DFT results

| compound | case | method | remark | Si 2p ΔBE due to the defect (initial state, single atom, r = 4.3 Å from the defect centre) [eV] | Si 2p ΔBE due to the defect (initial state, single atom, r = 4.4 Å from the defect centre) [eV] | Si 2p ΔBE due to the defect (initial state, single atom, r = 4.6 Å from the defect centre) [eV] |
|---|---|---|---|---|---|---|
| SiO2-covered Si(001) | Si dangling bond (backed by two Si and one O) with added F (charge 0; 0.7 Å into the Si from the interface; nearest its centre are F at 0.8 Å, Si at 0.8 Å and O at 2.0 Å) in a stack | PBEsol on HSE06 geometries | atoms' shifts narrowly missed their lab check; one small model of the interface | 0.02 | 0.03 | -0.05 |